We ran MACE-MPA-0 (machine-learned potential) on InAu2Ag6 (Immm, no. 71) (remark: without LO-TO splitting) and found that its maximum zone-center phonon frequency (no LO-TO splitting) is 127 cm⁻¹. When PtNbS3Se (P3m1, no. 156) is calculated with rVV10 (remark: without LO-TO splitting), the maximum zone-center phonon frequency (no LO-TO splitting) is 342 cm⁻¹. We ran PBEsol on Ca3FeNb2O9 (P-3m1) (remark: without LO-TO splitting) and found that its maximum zone-center phonon frequency (no LO-TO splitting) is 832 cm⁻¹. We ran SevenNet-l3i5 (machine-learned potential) on Sr4N2HBr (R-3m, no. 166) (remark: without LO-TO splitting) and found that its maximum zone-center phonon frequency (no LO-TO splitting) is 626 cm⁻¹. When CoTaSi (F-43m, no. 216) is calculated with LDA (remark: without LO-TO splitting), the maximum zone-center phonon frequency (no LO-TO splitting) is 349 cm⁻¹. When InAg2LaO2Se2 (P4mm, no. 99) is calculated with PBEsol (remark: without LO-TO splitting), the maximum zone-center phonon frequency (no LO-TO splitting) is 436 cm⁻¹. We ran HISS on MnTl3Cl5 (I4/mcm, no. 140) (remark: without LO-TO splitting) and found that its maximum zone-center phonon frequency (no LO-TO splitting) is 296 cm⁻¹. We ran HSE06 on AgGdOS (P4/nmm, no. 129) (remark: without LO-TO splitting) and found that its maximum zone-center phonon frequency (no LO-TO splitting) is 496 cm⁻¹. We ran PBEsol on SnTi2Ba2O8 (C2/m, no. 12) (remark: without LO-TO splitting) and found that its maximum zone-center phonon frequency (no LO-TO splitting) is 654 cm⁻¹. We ran SevenNet-l3i5+D3(BJ) (machine-learned potential) on potassium oxopentachloromolybdate(V) (I4mm, no. 107) (remark: without LO-TO splitting) and found that its maximum zone-center phonon frequency (no LO-TO splitting) is 941 cm⁻¹. We ran EAM (force field) on B2 cobalt aluminide (Pm-3m, no. 221) (remark: without LO-TO splitting) and found that its maximum zone-center phonon frequency (no LO-TO splitting) is 293 cm⁻¹. When MoTaV4Zr2Ge4 (I4mm, no. 107) is calculated with r2SCAN (remark: without LO-TO splitting), the maximum zone-center phonon frequency (no LO-TO splitting) is 324 cm⁻¹. We ran PET-OMat-S (machine-learned potential) on SnIn2Ni6Sb (Pmm2, no. 25) (remark: without LO-TO splitting) and found that its maximum zone-center phonon frequency (no LO-TO splitting) is 291 cm⁻¹. When HfSiC2 (P-4m2) is calculated with vdW-DF2 (remark: without LO-TO splitting), the maximum zone-center phonon frequency (no LO-TO splitting) is 714 cm⁻¹. We ran PET-MAD-S 1.6 (machine-learned potential) on Pb2Al2KCs (P4mm, no. 99) (remark: without LO-TO splitting) and found that its maximum zone-center phonon frequency (no LO-TO splitting) is 259 cm⁻¹. When Lu2S2Te (Immm, no. 71) is calculated with PET-OMat-S (machine-learned potential) (remark: without LO-TO splitting), the maximum zone-center phonon frequency (no LO-TO splitting) is 308 cm⁻¹. We ran EAM (force field) on Ti3Co5 (P4/mmm) (remark: without LO-TO splitting) and found that its maximum zone-center phonon frequency (no LO-TO splitting) is 290 cm⁻¹. We ran PBEsol on rock-salt LaP (Fm-3m) (remark: without LO-TO splitting) and found that its maximum zone-center phonon frequency (no LO-TO splitting) is 167 cm⁻¹. When Hg4BeSe3S2 (Imm2, no. 44) is calculated with PET-OMat-S (machine-learned potential) (remark: without LO-TO splitting), the maximum zone-center phonon frequency (no LO-TO splitting) is 450 cm⁻¹. When AgAu3Al4O8 (R-3m) is calculated with SevenNet-0 (machine-learned potential) (remark: without LO-TO splitting), the maximum zone-center phonon frequency (no LO-TO splitting) is 645 cm⁻¹. When GaIn3P3Sb (Cm, no. 8) is calculated with PET-OMAD-S (machine-learned potential) (remark: without LO-TO splitting), the maximum zone-center phonon frequency (no LO-TO splitting) is 338 cm⁻¹. When ordered Sr0.25Ba0.75Au (P3m1, no. 156) is calculated with PBEsol (remark: without LO-TO splitting), the maximum zone-center phonon frequency (no LO-TO splitting) is 119 cm⁻¹. When Mo3V2Nb4 (P-3m1, no. 164) is calculated with PET-OMat-S (machine-learned potential) (remark: without LO-TO splitting), the maximum zone-center phonon frequency (no LO-TO splitting) is 245 cm⁻¹. We ran SevenNet-0 (machine-learned potential) on Sn3WS5Se3 (Cm, no. 8) (remark: without LO-TO splitting) and found that its maximum zone-center phonon frequency (no LO-TO splitting) is 291 cm⁻¹. When NiPt4Fe5 (Pmmm, no. 47) is calculated with PBEsol (remark: without LO-TO splitting), the maximum zone-center phonon frequency (no LO-TO splitting) is 259 cm⁻¹. We ran MACE-MPA-0 (machine-learned potential) on FeCeO3 (R-3c, no. 167) (remark: without LO-TO splitting) and found that its maximum zone-center phonon frequency (no LO-TO splitting) is 518 cm⁻¹. When C2H3P (Cmc2_1, no. 36) (at 1.5 GPa) is calculated with vdW-DF-C09 (remark: without LO-TO splitting), the maximum zone-center phonon frequency (no LO-TO splitting) is 2883 cm⁻¹. When Pt3Pd2Cu (P-3m1) is calculated with PET-OMat-S (machine-learned potential) (remark: without LO-TO splitting), the maximum zone-center phonon frequency (no LO-TO splitting) is 232 cm⁻¹. When Au5VAs (P4/mmm, no. 123) is calculated with PBEsol (remark: not the ground state; without LO-TO splitting), the maximum zone-center phonon frequency (no LO-TO splitting) is 190 cm⁻¹. When H5PCl2 (Imm2) is calculated with r²SCAN+D3(BJ) (remark: without LO-TO splitting), the maximum zone-center phonon frequency (no LO-TO splitting) is 2398 cm⁻¹. When Mn2Sc (Fd-3m, no. 227) is calculated with PBEsol (remark: without LO-TO splitting), the maximum zone-center phonon frequency (no LO-TO splitting) is 335 cm⁻¹. When Hg4CdS2Se3 (Imm2, no. 44) is calculated with PET-MAD-S 1.6 (machine-learned potential) (remark: without LO-TO splitting), the maximum zone-center phonon frequency (no LO-TO splitting) is 237 cm⁻¹.